Relaxed structures from a DFT study of interstitial H near the interface of Si3N4 on Si(111)

They can include metastable forms and reference structures, such as a clean host or a free molecule. Learned potentials proposed many of the starting structures, and made any amorphous part.

A periodic cell (H26N83Si172, charge -1), relaxed in r2SCAN:
281
Lattice="11.5491 0 0 0 13.3358 0 -0.9832 0.6514 26.3475" pbc="T T T"
Si 1.595 3.401 0.507
Si 7.408 6.525 0.471
Si 11.131 6.705 0.487
Si 3.6 6.94 0.585
Si 11.212 0.324 0.741
Si 5.262 3.616 0.721
Si 1.775 10.197 0.678
Si 5.674 10.216 0.728
Si 3.485 0.201 0.778
Si 9.31 10.25 0.943
Si 9.335 3.391 0.997
Si 7.478 0.195 1.16
Si 1.629 5.7 1.19
Si 11.308 9.011 1.294
Si 7.464 8.866 1.4
Si 5.428 5.776 1.542
Si 3.674 9.113 1.471
Si 1.567 12.412 1.502
Si 3.471 2.396 1.58
Si 7.25 2.49 1.611
Si 9.308 5.673 1.591
Si 5.457 12.416 1.559
Si 11.313 2.423 1.725
Si 9.425 12.435 1.812
Si 1.661 5.695 3.673
Si 11.315 9.023 3.735
Si 7.439 8.988 3.803
Si 3.627 9.062 3.829
Si 3.548 2.398 3.923
Si 7.377 2.429 3.95
Si 9.346 5.716 3.934
Si 5.503 5.757 3.902
Si 1.625 12.406 3.874
Si 5.477 12.416 3.901
Si 11.296 2.39 4.035
Si 9.417 12.399 4.093
Si 1.686 7.906 4.536
Si 3.561 4.628 4.634
Si 9.394 7.953 4.619
Si 3.567 11.277 4.614
Si 7.418 11.251 4.602
Si 1.665 1.264 4.745
Si 5.48 1.293 4.71
Si 7.412 4.631 4.712
Si 11.312 4.634 4.653
Si 5.519 7.96 4.68
Si 11.33 11.218 4.686
Si 9.324 1.312 4.75
Si 1.696 7.906 6.931
Si -0.253 4.607 7.021
Si 3.594 4.598 7.019
Si 9.383 7.938 6.984
Si 5.519 7.952 7.032
Si -0.228 11.272 7.026
Si 3.593 11.274 6.956
Si 7.419 11.277 6.979
Si 1.68 1.272 7.09
Si 5.515 1.29 7.06
Si 9.339 1.283 7.098
Si 7.445 4.616 7.056
Si 1.696 10.138 7.71
Si 9.362 10.17 7.705
Si 1.663 3.509 7.841
Si -0.228 6.823 7.752
Si 3.607 6.803 7.79
Si 7.446 6.838 7.783
Si 5.505 10.181 7.788
Si -0.258 13.511 7.832
Si 3.615 13.468 7.787
Si 5.537 3.51 7.854
Si 9.363 3.496 7.859
Si 7.411 13.487 7.859
Si 1.701 10.17 10.035
Si 9.368 10.166 10.028
Si -0.217 6.804 10.101
Si 7.437 6.821 10.132
Si 5.51 10.173 10.149
Si 3.643 13.449 10.12
Si 1.661 3.508 10.218
Si 5.585 3.497 10.241
Si 9.354 3.465 10.238
Si 3.641 6.771 10.158
Si -0.242 13.541 10.205
Si 7.413 13.474 10.253
Si -0.233 9.06 10.702
Si 3.627 2.342 10.808
Si 3.574 9.009 10.816
Si 7.465 9.053 10.817
Si 9.375 5.722 10.859
Si 1.708 12.384 10.864
Si 9.389 12.353 10.864
Si 1.704 5.739 10.997
Si -0.262 2.429 11.098
Si 5.573 5.712 11.082
Si 5.491 12.341 11.086
Si 7.46 2.335 11.16
Si -0.251 9.064 12.99
Si 3.623 2.322 13.105
Si 3.494 9.027 13.131
Si 7.428 9.068 13.136
Si 9.387 5.794 13.18
Si 9.403 12.322 13.184
Si 1.692 12.446 13.202
Si 1.805 5.785 13.393
Si -0.29 2.552 13.526
Si 5.628 5.736 13.522
Si 5.424 12.271 13.518
Si 7.491 2.278 13.643
Si 9.389 8.034 13.863
Si -0.175 11.238 13.871
Si 1.671 1.364 14.011
Si 3.693 4.464 14.041
Si 5.462 8.092 13.984
Si 7.479 11.227 14.01
Si 1.554 8.042 14.065
Si -0.225 5.017 14.195
Si 3.403 11.106 14.151
Si 9.552 1.041 14.271
Si 5.318 1.147 14.305
Si 7.657 4.646 14.311
H 7.657 11.028 15.488
N 9.693 8.214 15.594
N 5.425 8.729 15.607
N 0.163 11.206 15.624
N 1.933 1.503 15.737
N 3.64 3.853 15.669
H 6.847 2.311 15.759
N -0.519 5.87 15.833
N 1.064 8.418 15.806
N 3.017 10.451 15.812
H 9.4 9.121 15.947
N 9.876 13.578 15.855
N 8.091 4.841 16.047
N 4.743 1.122 16.054
H 6.261 8.526 16.149
Si 3.374 2.208 16.273
Si -0.405 7.616 16.304
Si 1.349 10.099 16.314
H 1.533 0.808 16.372
H -0.345 3.128 16.598
Si 9.74 5.024 16.638
Si 4.327 9.583 16.609
Si -0.56 12.388 16.644
N 6.937 2.369 16.775
N 10.264 3.395 16.867
Si 8.797 13.339 17.184
Si 7.155 3.979 17.261
Si 3.959 4.388 17.255
N 7.064 13.04 17.257
Si 5.903 1.13 17.365
N 5.629 4.777 17.531
H 3.201 7.674 17.501
H 8.197 7.871 17.542
H 2.007 5.586 17.632
H 3.519 12.418 17.558
N 5.239 10.579 17.668
N 9.697 11.907 17.671
N 0.666 13.053 17.726
N 3.689 8.516 17.784
N 3.335 2.872 17.864
H 5.75 5.699 17.94
N 2.935 5.533 18.039
N 1.014 10.395 18.023
Si 6.628 11.52 18.021
N 10.856 8.156 18.051
H 0.316 0.549 18.196
N 9.572 5.809 18.169
Si 9.658 2.724 18.302
N 9.353 1.061 18.414
Si 9.294 7.442 18.402
N 7.861 10.37 18.525
N 3.232 12.164 18.5
N 8.156 3.616 18.647
Si 1.568 11.932 18.705
H 10.091 5.383 18.93
N 5.12 1.426 19.02
Si 0.098 9.344 19.04
Si 9.256 11.219 19.142
H 0.167 3.48 19.198
Si 4.468 11.163 19.167
Si 4.442 8.39 19.303
N 6.138 8.107 19.365
H 7.313 1.071 19.535
Si 3.764 2.551 19.457
N -0.613 2.895 19.467
N 5.899 12.08 19.465
Si 7.35 9.262 19.673
Si 3.058 5.584 19.761
Si 8.673 0.676 19.934
H 1.725 1.518 19.937
N 8.489 7.786 19.999
N 10.354 10.162 20.009
N 3.706 7.128 20.14
Si 7.792 4.186 20.192
Si 5.581 13.582 20.174
N 4.065 4.17 20.252
N 6.597 5.427 20.261
N 4.141 9.824 20.261
N 8.595 12.338 20.307
N 1.19 9.006 20.36
N 1.513 11.973 20.439
N 2.438 2.001 20.48
N 1.519 6.116 20.54
Si 6.847 7.025 20.489
Si 2.205 7.697 20.841
H 9.093 7.899 20.822
N 9.28 4.541 20.94
Si 10.365 3.161 21.05
N 9.144 1.825 21.146
N 6.764 3.255 21.239
Si 5.498 4.429 21.232
N 7.197 9.943 21.209
N 4.374 12.939 21.261
Si 1.361 10.498 21.377
N 6.555 0.667 21.566
Si 2.771 12.512 21.624
Si 7.742 11.555 21.714
N 0.351 3.923 21.796
Si 10.218 10.11 21.791
Si 0.665 5.584 21.923
Si 7.596 1.965 21.981
Si 3.775 9.657 22.039
N 6.533 7.364 22.148
Si 2.058 1.981 22.205
N 2.743 10.939 22.34
N 2.745 8.263 22.378
Si 9.418 5.056 22.535
N -0.841 6.214 22.536
N 0.152 10.455 22.521
Si 6.608 8.987 22.552
N 9.122 11.178 22.596
Si 5.484 13.143 22.576
N 2.419 13.693 22.749
N 9.611 8.709 22.756
N 5.172 5.012 22.863
N 6.534 11.902 23.006
H 2.615 5.505 23.113
N 5.086 9.564 23.066
N 0.584 1.921 23.187
N 3.32 2.713 23.233
N 8.049 5.522 23.331
N 1.695 5.907 23.289
N 9.939 3.597 23.364
Si 6.451 6.126 23.41
Si 0.094 3.527 23.499
N 7.804 1.902 23.669
Si 10.484 7.492 23.665
Si 1.983 7.564 23.789
Si 8.91 9.937 23.798
Si 3.283 1.089 24.026
Si 4.375 3.87 24.005
N 4.948 13.924 24.001
N 0.432 8.228 24.123
N 7.292 9.546 24.079
Si 5.947 10.668 24.083
Si 0.202 9.968 24.189
Si 6.345 1.536 24.566
Si 9.118 2.671 24.587
N 5.598 3.003 24.847
Si 0.57 1.71 24.904
N 10.179 10.18 24.899
Si 8.348 5.722 25.027
H 3.916 7.973 24.991
H 2.053 11.181 25.004
N 9.677 6.898 25.132
N 0.615 3.496 25.162
H 6.269 3.674 25.218
N 6.717 6.467 25.155
N 2.963 7.681 25.182
H 4.956 12.269 25.239
N 10.336 1.471 25.343
H 3.313 5.55 25.331
N 1.136 10.853 25.279
N 2.153 1.004 25.376
N 3.856 4.698 25.393
H 10.131 11.083 25.354
N 5.046 11.261 25.377
N 8.545 4.043 25.584
H 7.663 13.34 25.611
H 8.137 11.281 25.845
N 7.045 0.765 25.864

A periodic cell (H26N83Si172, charge +1), relaxed in r2SCAN:
281
Lattice="11.5491 0 0 0 13.3358 0 -0.9832 0.6514 26.3475" pbc="T T T"
Si 1.606 3.397 0.486
Si 7.423 6.515 0.457
Si 11.137 6.69 0.464
Si 3.61 6.929 0.564
Si 11.22 0.316 0.725
Si 5.269 3.605 0.709
Si 1.785 10.188 0.657
Si 5.681 10.215 0.716
Si 3.486 0.194 0.77
Si 9.316 10.243 0.922
Si 9.34 3.39 0.995
Si 7.487 0.188 1.147
Si 1.638 5.695 1.174
Si 11.314 9.006 1.256
Si 7.47 8.862 1.385
Si 5.438 5.768 1.526
Si 3.682 9.103 1.454
Si 1.569 12.401 1.488
Si 5.46 12.414 1.546
Si 3.477 2.39 1.57
Si 7.255 2.482 1.602
Si 9.319 5.67 1.589
Si 11.321 2.416 1.712
Si 9.431 12.425 1.8
Si 1.668 5.696 3.66
Si 11.323 9.02 3.712
Si 7.447 8.988 3.788
Si 3.635 9.058 3.812
Si 3.553 2.394 3.913
Si 7.384 2.425 3.939
Si 9.351 5.719 3.926
Si 5.51 5.753 3.887
Si 1.629 12.401 3.86
Si 5.482 12.416 3.886
Si 11.303 2.386 4.021
Si 9.424 12.395 4.079
Si 1.689 7.91 4.528
Si 3.563 4.626 4.628
Si 11.316 4.634 4.646
Si 9.396 7.955 4.614
Si 3.569 11.276 4.606
Si 7.419 11.254 4.597
Si 1.667 1.261 4.742
Si 5.481 1.293 4.706
Si 9.327 1.309 4.743
Si 7.416 4.631 4.707
Si 5.523 7.96 4.672
Si 11.331 11.214 4.681
Si 1.693 7.913 6.922
Si 3.59 11.277 6.95
Si -0.255 4.612 7.011
Si 3.587 4.604 7.014
Si 7.442 4.62 7.05
Si 9.379 7.944 6.977
Si 5.516 7.958 7.024
Si -0.233 11.272 7.019
Si 7.412 11.28 6.971
Si 1.677 1.273 7.086
Si 5.511 1.29 7.054
Si 9.337 1.285 7.091
Si -0.236 6.829 7.749
Si 1.689 10.145 7.713
Si 9.352 10.177 7.704
Si 1.653 3.513 7.841
Si 3.601 6.812 7.792
Si 7.437 6.844 7.784
Si 5.497 10.187 7.793
Si -0.264 13.514 7.835
Si 3.609 13.471 7.794
Si 5.53 3.514 7.854
Si 9.357 3.501 7.855
Si 7.404 13.492 7.861
Si 1.69 10.178 10.036
Si 9.353 10.178 10.026
Si -0.227 6.819 10.096
Si 7.422 6.831 10.133
Si 3.632 13.459 10.126
Si 1.648 3.518 10.217
Si 5.566 3.508 10.241
Si 9.349 3.477 10.232
Si 3.621 6.788 10.16
Si 5.496 10.187 10.155
Si -0.254 13.546 10.205
Si 7.4 13.481 10.256
Si -0.252 9.076 10.709
Si 3.609 2.355 10.823
Si 3.559 9.024 10.832
Si 7.447 9.066 10.828
Si 9.362 5.737 10.857
Si 1.694 12.393 10.871
Si 9.373 12.364 10.876
Si 1.682 5.753 11.003
Si -0.278 2.439 11.104
Si 5.547 5.727 11.084
Si 5.474 12.358 11.108
Si 7.448 2.349 11.156
Si -0.268 9.079 12.997
Si 3.602 2.344 13.118
Si 3.48 9.042 13.145
Si 7.41 9.083 13.145
Si 9.375 5.803 13.179
Si 9.385 12.332 13.196
Si 1.676 12.445 13.207
Si 1.776 5.808 13.395
Si -0.292 2.557 13.536
Si 5.571 5.743 13.527
Si 5.407 12.303 13.546
Si 7.479 2.259 13.644
Si 9.371 8.046 13.868
Si -0.195 11.251 13.886
Si 1.667 1.356 14.028
Si 5.447 8.107 13.999
Si 7.458 11.242 14.026
Si 3.635 4.471 14.076
Si 1.534 8.063 14.074
Si 7.607 4.623 14.215
Si -0.244 5.021 14.207
Si 3.391 11.119 14.171
Si 9.549 1.048 14.288
Si 5.297 1.191 14.331
H 7.647 11.034 15.496
N 9.664 8.196 15.599
N 5.415 8.752 15.609
N 0.151 11.224 15.627
N 1.938 1.466 15.741
N 3.535 3.881 15.684
H 6.963 2.24 15.774
N -0.526 5.875 15.844
N 1.038 8.44 15.797
N 3.001 10.459 15.814
N 9.859 13.588 15.857
H 9.346 9.089 15.97
N 4.76 1.215 16.063
N 8.025 4.94 16.066
H 7.6 5.86 16.228
H 6.241 8.547 16.166
Si 3.335 2.244 16.308
Si -0.415 7.636 16.319
Si 1.334 10.116 16.325
H 1.536 0.775 16.381
H -0.499 3.065 16.487
Si 4.305 9.582 16.626
Si 9.776 5.037 16.686
Si -0.574 12.398 16.661
N 7.097 2.287 16.785
N 10.136 3.375 16.798
Si 8.768 13.341 17.185
Si 7.017 3.913 17.344
Si 3.991 4.415 17.273
N 7.043 13.018 17.25
Si 5.925 1.138 17.37
N 5.601 4.704 17.5
H 3.217 7.636 17.504
H 8.207 7.876 17.557
H 3.518 12.428 17.57
H 1.952 5.429 17.679
N 5.222 10.576 17.675
N 9.676 11.904 17.662
N 0.653 13.062 17.733
N 3.666 8.506 17.781
N 3.27 2.885 17.885
N 2.897 5.538 18.032
N 10.848 8.164 18.046
N 0.998 10.409 18.024
Si 6.613 11.508 18.032
H 0.317 0.568 18.196
N 9.572 5.813 18.191
Si 9.59 2.712 18.279
N 9.352 1.045 18.417
Si 9.295 7.451 18.435
N 7.852 10.362 18.528
N 3.224 12.167 18.507
N 8.123 3.616 18.662
Si 1.561 11.943 18.715
N 5.127 1.436 19.01
H 9.859 5.315 19.028
Si 0.096 9.348 19.045
H 0.127 3.525 19.107
Si 9.247 11.214 19.139
Si 4.457 11.161 19.178
Si 4.438 8.379 19.295
N -0.642 2.932 19.392
N 6.133 8.116 19.365
H 7.319 1.065 19.535
Si 3.75 2.559 19.454
N 5.89 12.076 19.473
Si 3.057 5.581 19.744
Si 7.34 9.262 19.684
Si 8.677 0.667 19.94
H 1.691 1.57 19.932
N 8.481 7.778 20.011
N 10.347 10.158 20.006
N 3.707 7.122 20.14
Si 7.759 4.183 20.21
Si 5.582 13.588 20.169
N 4.046 4.162 20.269
N 6.58 5.42 20.294
N 4.132 9.815 20.261
N 8.597 12.331 20.309
N 1.19 9.007 20.356
N 1.509 11.975 20.446
N 2.437 1.979 20.489
N 1.513 6.117 20.529
Si 6.818 7.018 20.479
Si 2.204 7.691 20.831
H 9.075 7.887 20.842
N 9.266 4.541 20.926
Si 10.367 3.175 20.987
N 9.156 1.834 21.134
Si 5.477 4.421 21.237
N 7.2 9.943 21.218
N 6.746 3.242 21.253
N 4.374 12.955 21.264
Si 1.363 10.494 21.376
N 6.573 0.654 21.564
Si 2.773 12.51 21.627
Si 7.743 11.556 21.719
N 0.318 3.921 21.765
Si 10.214 10.109 21.789
Si 0.651 5.581 21.896
Si 7.603 1.964 21.977
Si 3.772 9.647 22.038
N 6.524 7.364 22.146
Si 2.072 1.959 22.206
N 2.745 10.934 22.339
N 2.735 8.255 22.376
Si 9.418 5.05 22.524
N 10.698 6.218 22.514
N 0.151 10.444 22.519
Si 6.605 8.984 22.555
N 9.124 11.179 22.602
Si 5.49 13.142 22.573
N 9.605 8.707 22.757
N 2.422 13.677 22.768
N 5.164 5.006 22.873
N 6.534 11.899 23.012
H 2.593 5.479 23.101
N 5.081 9.558 23.07
N 0.595 1.928 23.178
N 3.33 2.7 23.238
N 8.041 5.511 23.318
N 1.675 5.885 23.279
N 9.943 3.622 23.393
Si 6.444 6.122 23.396
Si 0.094 3.533 23.478
N 7.814 1.905 23.667
Si 10.48 7.485 23.65
Si 1.973 7.545 23.775
Si 8.908 9.935 23.798
Si 3.296 1.081 24.028
Si 4.38 3.861 24.004
N 4.961 13.918 24.008
N 0.426 8.214 24.129
N 7.291 9.543 24.087
Si 5.945 10.664 24.079
Si 0.202 9.954 24.18
Si 6.355 1.537 24.561
Si 9.122 2.677 24.584
Si 0.582 1.716 24.891
N 5.604 3 24.861
N 10.181 10.181 24.905
Si 8.346 5.709 25.003
H 3.91 7.965 24.963
H 2.054 11.179 24.978
N 9.676 6.881 25.124
N 0.627 3.496 25.152
H 6.284 3.676 25.206
N 6.722 6.458 25.153
N 2.963 7.659 25.168
H 4.947 12.268 25.225
N 10.348 1.474 25.343
H 3.324 5.549 25.326
N 1.146 10.837 25.267
H 10.143 11.111 25.307
N 2.159 1.003 25.378
N 3.854 4.688 25.395
N 5.052 11.264 25.378
N 8.537 4.042 25.591
H 7.667 13.334 25.597
H 8.14 11.287 25.833
N 7.066 0.769 25.86

A periodic cell (H26N83Si172, charge -1), relaxed in r2SCAN:
281
Lattice="11.5491 0 0 0 13.3358 0 -0.9832 0.6514 26.3475" pbc="T T T"
Si 7.43 6.503 0.45
Si 1.617 3.385 0.494
Si 11.142 6.678 0.459
Si 3.617 6.92 0.557
Si 1.791 10.178 0.648
Si 11.227 0.307 0.733
Si 5.277 3.597 0.702
Si 5.688 10.204 0.705
Si 3.494 0.184 0.771
Si 9.321 10.235 0.92
Si 9.344 3.383 1.007
Si 7.495 0.18 1.145
Si 1.645 5.687 1.174
Si 11.319 8.998 1.248
Si 7.476 8.853 1.384
Si 3.688 9.095 1.449
Si 5.444 5.76 1.524
Si 1.577 12.392 1.49
Si 5.47 12.404 1.538
Si 3.489 2.381 1.575
Si 7.26 2.473 1.608
Si 9.324 5.665 1.594
Si 11.327 2.409 1.72
Si 9.436 12.416 1.803
Si 1.676 5.693 3.66
Si 11.33 9.016 3.709
Si 7.454 8.986 3.787
Si 3.642 9.055 3.808
Si 3.563 2.392 3.917
Si 7.391 2.421 3.944
Si 9.357 5.718 3.929
Si 5.517 5.751 3.885
Si 1.635 12.399 3.859
Si 5.493 12.415 3.878
Si 11.31 2.384 4.026
Si 9.432 12.393 4.081
Si 1.696 7.907 4.532
Si 3.571 4.624 4.634
Si 9.403 7.955 4.62
Si 3.579 11.277 4.597
Si 7.426 11.253 4.6
Si 1.675 1.259 4.747
Si 5.49 1.29 4.713
Si 7.423 4.629 4.713
Si 11.323 4.632 4.651
Si 5.529 7.958 4.673
Si 11.338 11.211 4.682
Si 9.335 1.307 4.752
Si 1.701 7.912 6.927
Si 3.601 11.287 6.935
Si -0.248 4.612 7.015
Si 3.596 4.607 7.022
Si 9.386 7.947 6.983
Si 5.523 7.96 7.024
Si -0.224 11.274 7.019
Si 7.418 11.285 6.974
Si 1.685 1.277 7.091
Si 5.52 1.294 7.062
Si 9.344 1.288 7.099
Si 7.45 4.622 7.055
Si 1.707 10.151 7.699
Si 9.359 10.183 7.708
Si -0.23 6.828 7.758
Si 3.613 6.815 7.803
Si 7.442 6.846 7.792
Si 5.498 10.194 7.788
Si -0.257 13.516 7.843
Si 3.617 13.475 7.8
Si 1.661 3.516 7.852
Si 5.538 3.518 7.866
Si 9.366 3.505 7.869
Si 7.412 13.495 7.875
Si 1.716 10.19 10.015
Si 9.364 10.185 10.028
Si -0.224 6.816 10.104
Si 7.427 6.832 10.139
Si 5.493 10.2 10.147
Si 3.639 13.47 10.133
Si 1.654 3.525 10.228
Si 9.357 3.488 10.247
Si 3.64 6.789 10.172
Si -0.248 13.554 10.213
Si 5.581 3.518 10.255
Si 7.409 13.492 10.272
Si -0.221 9.085 10.667
Si 3.62 2.366 10.833
Si 3.566 9.027 10.842
Si 7.44 9.079 10.804
Si 9.361 5.746 10.891
Si 1.702 12.397 10.875
Si 9.381 12.369 10.889
Si 1.695 5.762 11.012
Si -0.27 2.444 11.124
Si 5.563 5.73 11.122
Si 5.479 12.367 11.118
Si 7.459 2.36 11.181
Si -0.212 9.103 12.942
Si 3.615 2.361 13.129
Si 7.384 9.107 13.111
Si 9.37 5.849 13.212
Si 3.471 9.04 13.158
Si 9.388 12.347 13.213
Si 1.674 12.454 13.211
Si 1.781 5.808 13.396
Si -0.29 2.584 13.556
Si 5.619 5.736 13.578
Si 5.402 12.324 13.56
Si 7.491 2.334 13.667
Si 9.396 8.15 13.771
Si -0.194 11.252 13.889
Si 1.671 1.369 14.019
Si 5.442 8.095 13.994
Si 7.45 11.254 14.016
Si 3.651 4.489 14.088
Si 1.52 8.056 14.101
Si -0.243 5.039 14.211
Si 3.387 11.119 14.178
Si 9.547 1.072 14.298
Si 5.327 1.223 14.337
Si 7.679 4.691 14.398
N 9.793 8.608 15.39
H 7.627 11.028 15.481
N 5.398 8.697 15.619
N 0.182 11.253 15.617
N 1.96 1.442 15.728
N 3.53 3.873 15.688
H 7.103 2.149 15.796
N -0.495 5.857 15.796
N 0.996 8.429 15.788
N 3.002 10.443 15.814
N 9.856 13.588 15.855
H 9.005 8.865 15.977
N 4.783 1.232 16.068
N 8.126 4.838 16.097
H 6.132 8.328 16.222
Si 3.341 2.236 16.31
Si -0.573 7.663 16.291
Si 1.315 10.09 16.317
H 1.535 0.768 16.371
Si 4.308 9.568 16.624
H -0.3 3.165 16.672
Si 9.787 5.072 16.73
H 9.452 6.982 16.694
Si -0.57 12.399 16.657
N 7.161 2.252 16.809
N 10.271 3.385 16.832
Si 8.774 13.356 17.194
Si 7.114 3.949 17.269
Si 4.022 4.39 17.276
N 7.051 13.007 17.269
Si 5.952 1.15 17.373
N 5.628 4.608 17.508
H 3.217 7.636 17.511
H 3.525 12.427 17.577
H 1.989 5.46 17.657
H 8.066 7.888 17.666
N 5.227 10.57 17.67
N 9.684 11.911 17.663
N 0.659 13.065 17.733
N 3.677 8.499 17.791
N 3.251 2.864 17.89
N 2.929 5.519 18.036
N 10.818 8.224 18.02
N 1.002 10.407 18.022
Si 6.623 11.494 18.041
H 0.319 0.563 18.207
Si 9.645 2.715 18.265
N 9.768 5.709 18.344
Si 9.314 7.33 18.26
N 9.385 1.042 18.43
N 7.86 10.356 18.529
N 3.229 12.159 18.511
N 8.164 3.6 18.655
Si 1.561 11.937 18.705
N 5.135 1.428 19.017
Si 0.077 9.342 19.029
Si 9.253 11.206 19.128
H 0.106 3.569 19.157
H 9.855 5.203 19.208
Si 4.46 11.145 19.169
Si 4.455 8.363 19.301
Si 3.757 2.541 19.449
N -0.595 2.888 19.422
N 6.14 8.098 19.38
H 7.336 1.065 19.548
N 5.891 12.058 19.485
Si 3.07 5.57 19.743
Si 7.403 9.202 19.658
Si 8.698 0.656 19.937
H 1.609 1.786 19.914
N 8.492 7.726 19.979
N 10.354 10.171 20.016
N 3.705 7.115 20.146
Si 7.767 4.149 20.186
Si 5.588 13.576 20.168
N 4.052 4.148 20.273
N 6.597 5.396 20.299
N 4.133 9.804 20.26
N 8.598 12.321 20.305
N 1.181 8.997 20.352
N 1.51 11.963 20.443
N 2.43 1.957 20.491
N 1.522 6.1 20.536
Si 6.866 6.995 20.462
Si 2.197 7.682 20.82
H 9.119 7.81 20.782
Si 10.372 3.134 20.994
N 9.261 4.481 20.959
N 9.176 1.794 21.163
N 6.752 3.214 21.245
Si 5.492 4.401 21.225
N 7.226 9.913 21.2
N 4.371 12.963 21.267
Si 1.363 10.481 21.366
N 6.578 0.637 21.572
Si 2.771 12.502 21.614
Si 7.743 11.531 21.696
N 0.324 3.904 21.785
Si 10.214 10.104 21.782
Si 0.652 5.566 21.895
Si 7.612 1.944 21.973
Si 3.774 9.635 22.024
N 6.54 7.338 22.142
Si 2.072 1.94 22.204
N 2.749 10.924 22.334
N 2.728 8.246 22.373
Si 9.424 5.023 22.533
N 10.697 6.201 22.517
Si 6.618 8.961 22.53
N 0.153 10.437 22.519
N 9.121 11.172 22.604
Si 5.493 13.124 22.569
N 9.615 8.701 22.767
N 2.423 13.66 22.774
N 5.177 4.981 22.872
N 6.528 11.871 22.998
H 2.59 5.469 23.103
N 5.087 9.528 23.055
N 0.599 1.912 23.191
N 3.334 2.681 23.245
N 8.046 5.486 23.328
N 1.672 5.872 23.287
N 9.958 3.621 23.436
Si 6.453 6.107 23.382
Si 0.104 3.521 23.491
Si 10.48 7.473 23.645
N 7.816 1.9 23.672
Si 1.972 7.536 23.767
Si 8.908 9.926 23.792
Si 3.303 1.063 24.025
Si 4.389 3.845 23.999
N 4.968 13.897 24.014
N 0.425 8.202 24.138
N 7.293 9.523 24.08
Si 5.945 10.635 24.06
Si 0.197 9.943 24.172
Si 6.359 1.522 24.558
Si 9.123 2.666 24.595
Si 0.591 1.7 24.898
N 5.602 2.98 24.873
N 10.18 10.179 24.908
Si 8.347 5.693 25.004
H 3.91 7.966 24.952
H 2.047 11.176 24.961
N 9.679 6.865 25.127
N 0.646 3.477 25.167
H 6.287 3.657 25.208
N 6.726 6.444 25.155
N 2.968 7.649 25.163
H 4.942 12.241 25.201
H 3.349 5.55 25.316
N 1.146 10.826 25.262
H 10.147 11.117 25.292
N 2.167 0.984 25.383
N 10.353 1.462 25.355
N 3.864 4.68 25.391
N 5.056 11.239 25.367
N 8.53 4.029 25.608
H 7.674 13.323 25.598
H 8.139 11.283 25.834
N 7.077 0.761 25.861
